Relaxed structures from a DFT study of Al(N(CH3)2)3 adsorbed on Al/Ni-terminated NiAl(110) precovered with 2.4 Me-amd per nm²

They can include metastable forms and reference structures, such as a clean host or a free molecule. Learned potentials proposed many of the starting structures, and made any amorphous part.

A slab (Al57C22H54N11Ni56), relaxed in rev-vdW-DF2 with the first 56 atoms held:
200
Lattice="14.112 0 0 -4.704 11.6418 0 0 0 27.5" pbc="T T F"
Ni 0 0 6
Ni 7.056 0 6
Al 4.704 0.832 6
Al 11.76 0.832 6
Ni 2.352 1.663 6
Ni 9.408 1.663 6
Al 0 2.495 6
Al 7.056 2.495 6
Ni 4.704 3.326 6
Ni 11.76 3.326 6
Al 2.352 4.158 6
Al 9.408 4.158 6
Ni 0 4.989 6
Ni 7.056 4.989 6
Al -2.352 5.821 6
Al 4.704 5.821 6
Ni 2.352 6.652 6
Ni 9.408 6.652 6
Al 0 7.484 6
Al 7.056 7.484 6
Ni -2.352 8.316 6
Ni 4.704 8.316 6
Al 2.352 9.147 6
Al 9.408 9.147 6
Ni 0 9.979 6
Ni 7.056 9.979 6
Al -2.352 10.81 6
Al 4.704 10.81 6
Ni 3.528 0 8.037
Ni 10.584 0 8.037
Al 1.176 0.832 8.037
Al 8.232 0.832 8.037
Ni 5.88 1.663 8.037
Ni 12.936 1.663 8.037
Al 3.528 2.495 8.037
Al 10.584 2.495 8.037
Ni 1.176 3.326 8.037
Ni 8.232 3.326 8.037
Al -1.176 4.158 8.037
Al 5.88 4.158 8.037
Ni 3.528 4.989 8.037
Ni 10.584 4.989 8.037
Al 1.176 5.821 8.037
Al 8.232 5.821 8.037
Ni -1.176 6.652 8.037
Ni 5.88 6.652 8.037
Al 3.528 7.484 8.037
Al 10.584 7.484 8.037
Ni 1.176 8.316 8.037
Ni 8.232 8.316 8.037
Al -1.176 9.147 8.037
Al 5.88 9.147 8.037
Ni -3.528 9.979 8.037
Ni 3.528 9.979 8.037
Al 1.176 10.81 8.037
Al 8.232 10.81 8.037
Al 4.713 0.845 10.05
Al 11.747 0.819 10.034
Ni 9.411 1.643 10.007
Ni 2.337 1.658 10.015
Al 7.066 2.498 10.03
Ni 11.775 3.336 10.037
Ni 4.734 3.355 10.037
Al 2.364 4.163 10.005
Al 11.745 5.817 10.007
Ni 2.335 6.645 10.039
Ni 9.378 6.624 10.036
Al 7.045 7.479 10.028
Ni -2.339 8.318 10.018
Ni 4.702 8.334 10.008
Al 2.368 9.16 10.031
Al -2.35 10.809 10.031
Al -0.005 2.487 10.057
Al 9.402 4.148 10.058
Ni -0.003 4.989 10.144
Al 4.711 5.832 10.06
Al 0.003 7.492 10.066
Al 9.4 9.132 10.058
Ni 7.077 9.982 10.08
Al 4.704 10.81 10.07
Ni 2.333 11.637 10.076
Ni 7.057 4.989 10.204
Ni 0.014 9.995 10.159
Ni 9.399 11.627 10.16
Ni 3.492 0.018 11.904
Ni 5.92 1.702 11.938
Ni 12.883 1.656 11.91
Ni 1.232 3.343 11.88
Ni 8.222 3.284 11.94
Ni 3.484 4.986 11.921
Ni 10.622 4.995 11.923
Ni -1.244 6.631 11.887
Ni 5.894 6.694 11.945
Ni 1.241 8.34 11.912
Ni 8.182 8.262 11.943
Ni -3.477 9.959 11.908
Ni 3.493 9.979 11.987
Ni 5.912 11.639 11.983
Al 3.557 2.491 12.091
Al 10.562 2.497 12.132
Al 3.553 7.478 12.139
Al 10.548 7.485 12.106
Al 8.259 0.822 12.162
Al 5.849 9.157 12.162
Al 1.173 0.852 12.35
Al -1.158 4.144 12.403
Al 5.858 4.184 12.42
Al 1.15 5.836 12.376
Al 8.239 5.795 12.448
Al -1.16 9.122 12.358
Al 1.151 10.824 12.436
Al 8.265 10.799 12.393
N 0.91 0.827 14.311
N 0.833 5.812 14.329
N -0.914 9.167 14.319
N 8.764 10.732 14.312
H 1.988 2.613 14.384
N -0.824 4.168 14.361
H 3.894 4.279 14.413
N 5.966 4.515 14.366
N 8.146 5.332 14.376
H 10.205 5.702 14.429
H -1.841 7.299 14.442
H 1.911 7.601 14.428
H 7.604 8.99 14.386
N 0.639 10.905 14.357
H 6.666 0.885 14.49
H 11.774 2.736 14.487
C 7.08 4.852 15.028
C 0.043 4.965 15
C -0.241 10.114 14.985
C -4.53 11.567 14.969
C 5.928 0.366 15.12
C 1.699 1.797 15.067
C 4.741 4.251 15.119
C 9.38 5.522 15.138
C 1.605 6.783 15.1
C -1.689 8.187 15.078
C 8.099 9.688 15.08
C 12.465 3.265 15.16
H 5.339 7.695 15.31
H 3.463 9.327 15.327
H 5.171 1.122 15.398
H -2.691 8.567 15.357
H 9.649 0.043 15.498
H 2.628 1.356 15.473
H 2.524 6.347 15.532
H 4.743 3.256 15.602
H 13.056 2.483 15.67
H 9.649 4.632 15.729
H 8.798 9.089 15.691
H 7.313 10.103 15.744
H 10.38 1.633 15.784
H 9.317 6.394 15.817
H 1.133 2.256 15.893
H 11.861 3.8 15.912
H 4.55 5.02 15.885
H 1.017 7.238 15.913
H 6.439 0.021 16.033
H -1.168 7.856 15.991
C 9.73 0.859 16.233
H 8.721 1.311 16.349
C 5.423 7.805 16.412
C 3.56 9.333 16.433
C 7.183 4.632 16.52
C 0.132 4.925 16.511
C -0.487 10.316 16.464
C -4.464 11.46 16.473
H 7.869 3.788 16.709
H 6.485 7.679 16.676
H -0.536 11.387 16.702
H 2.864 8.566 16.835
H -1.423 9.854 16.79
H 3.215 10.313 16.795
H -4.205 10.435 16.777
H 13.363 0.033 16.911
H 0.974 0.495 16.918
H -0.198 3.963 16.914
H 1.158 5.11 16.85
H 4.861 6.96 16.869
N 4.923 9.087 16.866
H 6.221 4.388 16.977
H 7.604 5.509 17.032
H -0.51 5.705 16.958
H 0.336 9.892 17.064
N 10.26 0.386 17.504
Al 5.86 10.288 17.798
H 11.165 2.22 18.097
C 10.434 1.464 18.456
H 9.481 2.003 18.636
N 7.04 9.731 19.029
H 6.172 7.812 19.159
H 8.124 11.536 19.194
H 7.954 7.823 19.294
H 9.117 10.064 19.346
H 10.788 1.086 19.426
C 7.027 8.377 19.555
C 8.128 10.509 19.586
H 6.951 8.373 20.661
H 8.063 10.568 20.692

A slab (Al57C22H54N11Ni56), relaxed in rev-vdW-DF2 with the first 56 atoms held:
200
Lattice="14.112 0 0 -4.704 11.6418 0 0 0 27.5" pbc="T T F"
Ni 0 0 6
Ni 7.056 0 6
Al 4.704 0.832 6
Al 11.76 0.832 6
Ni 2.352 1.663 6
Ni 9.408 1.663 6
Al 0 2.495 6
Al 7.056 2.495 6
Ni 4.704 3.326 6
Ni 11.76 3.326 6
Al 2.352 4.158 6
Al 9.408 4.158 6
Ni 0 4.989 6
Ni 7.056 4.989 6
Al -2.352 5.821 6
Al 4.704 5.821 6
Ni 2.352 6.652 6
Ni 9.408 6.652 6
Al 0 7.484 6
Al 7.056 7.484 6
Ni -2.352 8.316 6
Ni 4.704 8.316 6
Al 2.352 9.147 6
Al 9.408 9.147 6
Ni 0 9.979 6
Ni 7.056 9.979 6
Al -2.352 10.81 6
Al 4.704 10.81 6
Ni 3.528 0 8.037
Ni 10.584 0 8.037
Al 1.176 0.832 8.037
Al 8.232 0.832 8.037
Ni 5.88 1.663 8.037
Ni 12.936 1.663 8.037
Al 3.528 2.495 8.037
Al 10.584 2.495 8.037
Ni 1.176 3.326 8.037
Ni 8.232 3.326 8.037
Al -1.176 4.158 8.037
Al 5.88 4.158 8.037
Ni 3.528 4.989 8.037
Ni 10.584 4.989 8.037
Al 1.176 5.821 8.037
Al 8.232 5.821 8.037
Ni -1.176 6.652 8.037
Ni 5.88 6.652 8.037
Al 3.528 7.484 8.037
Al 10.584 7.484 8.037
Ni 1.176 8.316 8.037
Ni 8.232 8.316 8.037
Al -1.176 9.147 8.037
Al 5.88 9.147 8.037
Ni -3.528 9.979 8.037
Ni 3.528 9.979 8.037
Al 1.176 10.81 8.037
Al 8.232 10.81 8.037
Al 11.777 0.842 10.014
Ni 2.366 1.674 10.029
Ni 9.448 1.677 10.009
Al -0.016 2.482 10.018
Al 7.078 2.504 10.016
Al 2.335 4.155 10
Al 9.419 4.171 10.041
Ni -0.049 4.972 10.003
Al 11.736 5.811 10.018
Al 7.064 7.493 10.038
Ni -2.39 8.288 10.025
Al -2.352 10.802 10
Ni 9.391 11.606 10.028
Al 4.708 0.826 10.062
Ni 4.71 3.325 10.138
Ni 7.051 4.989 10.059
Al 4.71 5.825 10.064
Ni 2.354 6.697 10.088
Ni 9.405 6.685 10.064
Al -0.001 7.493 10.07
Ni 4.697 8.311 10.141
Al 9.394 9.134 10.067
Ni 0.036 9.981 10.113
Ni 7.091 9.992 10.052
Al 4.711 10.797 10.088
Ni 2.366 11.6 10.086
Ni 11.755 3.329 10.177
Al 2.364 9.146 10.184
Ni 10.692 0.092 11.927
Ni 12.934 1.647 11.924
Ni 5.947 1.67 11.886
Ni 1.138 3.304 11.885
Ni 8.258 3.361 11.925
Ni 3.463 4.961 11.879
Ni 10.593 5.037 11.943
Ni -1.272 6.575 11.92
Ni -3.531 9.992 11.906
Ni -1.239 11.618 11.919
Al 8.297 0.895 12.048
Al 1.114 5.755 12.017
Ni 5.927 6.642 11.951
Ni 8.247 8.317 12.045
Al 1.161 0.831 12.065
Ni 1.04 8.319 12.131
Al -1.263 9.123 12.058
Al 5.992 9.182 12.124
Al 8.254 5.833 12.151
Ni 3.674 9.942 12.157
Al 3.508 2.475 12.334
Al 3.524 7.428 12.292
Al 1.188 10.841 12.278
Al 5.848 4.145 12.394
Al 10.598 2.548 12.508
Al -1.172 4.133 12.5
Al 10.603 7.508 12.545
Al 8.28 10.847 12.51
N 0.784 8.458 14.103
N 3.915 9.747 14.124
N 3.696 7.458 14.218
N 0.935 10.749 14.192
H 5.822 1.163 14.308
N 3.554 2.737 14.297
N 5.671 3.684 14.321
H 3.431 5.398 14.264
H 4.855 11.593 14.278
H 1.564 2.152 14.367
H 1.302 6.457 14.362
Al 8.625 8.663 14.388
N 10.774 2.822 14.477
N -1.252 3.847 14.467
H 7.702 4.151 14.478
H -0.423 6.782 14.522
H 8.869 2.019 14.629
H 0.763 4.368 14.579
N 10.413 7.812 14.566
H -2.492 9.558 14.643
N 8.507 10.629 14.57
H -3.59 11.287 14.605
H 9.59 5.865 14.841
C 0.579 7.185 14.756
C 3.877 8.628 14.845
C 0.729 9.578 14.813
C 4.088 11.013 14.81
H 3.159 11.599 14.77
H 11.684 0.414 14.913
H 6.447 10.345 14.92
C 5.52 0.329 14.961
H -0.095 0.894 14.996
C 2.426 2.216 15.047
C 4.612 3.185 14.972
C 3.697 6.208 14.965
C 11.816 3.343 15.13
C 6.886 3.775 15.113
H 6.775 6.472 15.08
C -4.539 11.468 15.127
H 11.319 6.008 15.218
C -2.683 8.645 15.227
C 7.248 11.03 15.221
H 4.484 0.512 15.289
C 9.662 2.373 15.297
C -0.082 4.194 15.262
C 10.346 6.528 15.292
H -1.735 8.092 15.311
H 2.621 1.202 15.444
H 4.686 5.97 15.381
H 7.178 2.779 15.477
H 2.954 6.197 15.783
H 0.727 7.205 15.848
H 6.167 0.337 15.858
H 2.139 2.868 15.882
H 9.243 3.189 15.907
H 0.2 3.378 15.941
H -0.236 5.102 15.869
N 7.733 8.126 15.924
H 4.398 10.925 15.862
H 9.944 1.551 15.979
H 6.785 4.435 15.984
C 7.104 6.846 16.064
H -4.396 11.278 16.21
C 4.077 8.667 16.345
H -3 8.927 16.251
C 0.392 9.631 16.289
H 7.331 10.992 16.323
H 10.097 6.682 16.357
H -0.47 10.299 16.442
C 4.668 3.112 16.484
H 7.786 6.088 16.516
C 11.793 3.347 16.644
H 5.109 8.975 16.576
H 6.215 6.885 16.733
H 0.139 8.662 16.724
H 5.517 2.492 16.809
H 3.912 7.686 16.8
H 3.393 9.38 16.824
H 3.764 2.691 16.927
H 4.83 4.115 16.91
H 1.227 10.058 16.864
H 11.923 2.322 17.033
H 10.825 3.709 17.015
H -1.54 3.977 17.078
H 8.738 9.546 17.132
C 8.152 8.62 17.218
H 8.783 7.883 17.77
H 7.285 8.835 17.884

A slab (Al57C22H54N11Ni56), relaxed in rev-vdW-DF2 with the first 56 atoms held:
200
Lattice="14.112 0 0 -4.704 11.6418 0 0 0 32.5" pbc="T T F"
Ni 0 0 6
Ni 7.056 0 6
Al 4.704 0.832 6
Al 11.76 0.832 6
Ni 2.352 1.663 6
Ni 9.408 1.663 6
Al 0 2.495 6
Al 7.056 2.495 6
Ni 4.704 3.326 6
Ni 11.76 3.326 6
Al 2.352 4.158 6
Al 9.408 4.158 6
Ni 0 4.989 6
Ni 7.056 4.989 6
Al -2.352 5.821 6
Al 4.704 5.821 6
Ni 2.352 6.652 6
Ni 9.408 6.652 6
Al 0 7.484 6
Al 7.056 7.484 6
Ni -2.352 8.316 6
Ni 4.704 8.316 6
Al 2.352 9.147 6
Al 9.408 9.147 6
Ni 0 9.979 6
Ni 7.056 9.979 6
Al -2.352 10.81 6
Al 4.704 10.81 6
Ni 3.528 0 8.037
Ni 10.584 0 8.037
Al 1.176 0.832 8.037
Al 8.232 0.832 8.037
Ni 5.88 1.663 8.037
Ni 12.936 1.663 8.037
Al 3.528 2.495 8.037
Al 10.584 2.495 8.037
Ni 1.176 3.326 8.037
Ni 8.232 3.326 8.037
Al -1.176 4.158 8.037
Al 5.88 4.158 8.037
Ni 3.528 4.989 8.037
Ni 10.584 4.989 8.037
Al 1.176 5.821 8.037
Al 8.232 5.821 8.037
Ni -1.176 6.652 8.037
Ni 5.88 6.652 8.037
Al 3.528 7.484 8.037
Al 10.584 7.484 8.037
Ni 1.176 8.316 8.037
Ni 8.232 8.316 8.037
Al -1.176 9.147 8.037
Al 5.88 9.147 8.037
Ni -3.528 9.979 8.037
Ni 3.528 9.979 8.037
Al 1.176 10.81 8.037
Al 8.232 10.81 8.037
Al 4.691 0.832 10.029
Al 11.764 0.833 10.037
Al 0.011 2.508 10.029
Ni 4.7 3.329 10.007
Ni 11.754 3.312 10.017
Al 2.362 4.168 10.049
Al 9.409 4.167 10.029
Ni 0.014 4.996 10.014
Ni 7.056 5.029 10.041
Al 4.685 5.823 10.04
Ni 2.343 6.666 10.029
Al -0.009 7.485 10.012
Al 7.042 7.486 10.043
Ni -2.374 8.28 10.021
Ni 4.672 8.336 10.046
Al 9.407 9.152 10.03
Ni 7.067 9.994 9.997
Al -2.358 10.797 10.031
Ni 2.322 1.652 10.058
Al 7.062 2.506 10.065
Al 11.761 5.813 10.05
Al 2.364 9.184 10.143
Ni 0.026 9.991 10.083
Al 4.673 10.812 10.101
Ni 7.062 0.015 10.2
Ni 9.411 1.673 10.178
Ni 9.408 6.651 10.155
Ni -4.695 11.638 10.154
Ni 3.479 0.009 11.924
Ni 10.658 0 11.93
Ni 5.82 1.654 11.924
Ni 12.959 1.684 11.894
Ni 1.183 3.336 11.939
Ni 8.257 3.442 11.929
Ni 10.584 4.954 11.924
Ni -1.157 6.654 11.93
Ni 5.825 6.667 11.941
Ni 1.084 8.228 11.942
Ni 8.249 8.346 11.898
Ni -3.528 9.936 11.922
Ni 3.52 4.993 11.986
Al 3.53 2.503 12.137
Al -1.165 4.17 12.135
Al 5.866 4.161 12.118
Al 3.494 7.478 12.142
Al -1.232 9.133 12.091
Al 5.932 9.148 12.061
Al 1.168 5.797 12.195
Ni 3.548 10.055 12.209
Al 1.11 10.804 12.333
Al 1.168 0.844 12.415
Al 8.25 0.938 12.369
Al 10.635 2.501 12.373
Al 8.204 5.876 12.413
Al 10.581 7.456 12.425
Al 8.262 10.829 12.443
N 3.422 10.012 14.183
N 1.141 10.402 14.238
H 6.191 1.419 14.254
N 8.281 1.583 14.257
N 10.528 2.149 14.314
N 0.908 0.806 14.373
H 12.614 2.154 14.38
N 8.341 6.153 14.366
N 10.522 6.969 14.358
H -1.569 7.512 14.424
H 7.576 8.995 14.432
N 8.75 10.725 14.376
H -0.826 11.077 14.419
H 1.857 2.666 14.461
H 6.258 5.998 14.456
H 5.428 10.512 14.454
C 9.376 1.937 14.949
C 2.277 10.031 14.854
C 7.002 1.66 14.961
C 9.47 6.464 15.013
H 5.033 8.86 14.992
C 4.657 9.902 14.952
C -0.063 10.58 15.043
C -4.497 11.515 15.026
C 1.605 1.837 15.143
C 11.768 2.248 15.082
C 7.12 5.94 15.142
C -2.35 7.151 15.11
C 8.146 9.63 15.129
H 6.8 2.676 15.341
H -0.497 9.623 15.389
H -1.974 6.207 15.542
H 2.55 1.474 15.588
H 11.873 3.222 15.595
H 7.085 4.947 15.628
H 8.904 8.983 15.601
H 6.944 0.948 15.803
H 11.861 1.435 15.821
H 0.971 2.262 15.939
H 6.978 6.717 15.913
H -2.465 7.891 15.924
H 7.455 9.994 15.914
H 0.122 11.218 15.927
H 4.554 10.278 15.984
C 2.213 9.597 16.303
C 9.264 2.129 16.442
C 9.592 6.221 16.5
H 3.005 8.88 16.542
H 1.248 9.114 16.503
C -4.293 11.297 16.508
H 8.549 2.939 16.658
H 10.443 5.548 16.69
H -3.887 10.284 16.669
H 1.111 0.37 16.946
H 8.871 1.223 16.932
H 10.22 2.391 16.901
H 8.695 5.763 16.924
H 2.301 10.449 16.999
H 9.801 7.153 17.05
H 8.868 11.348 17.06
H -1.225 7.605 18.285
H -1.51 9.309 18.727
H 1.184 7.802 18.949
C -1.47 8.276 19.135
H 0.892 9.512 19.354
H -2.478 8.016 19.488
C 0.843 8.48 19.758
N -0.498 8.154 20.207
H 1.566 8.412 20.584
H 1.318 5.964 21.187
H -2.731 9.807 21.419
H 9.843 8.935 21.668
Al -0.923 7.636 21.868
C -3.297 9.197 22.137
C 1.338 5.933 22.286
N -2.544 8.016 22.519
H 1.262 4.87 22.592
H 2.332 6.296 22.618
N 0.257 6.722 22.849
H -3.524 9.835 23.015
H 9.869 6.871 23.078
C 10.851 7.195 23.477
H 11.423 6.29 23.727
C 0.247 6.673 24.3
H 10.65 7.741 24.422
H 0.118 5.638 24.677
H 1.198 7.054 24.726
H -0.568 7.285 24.71
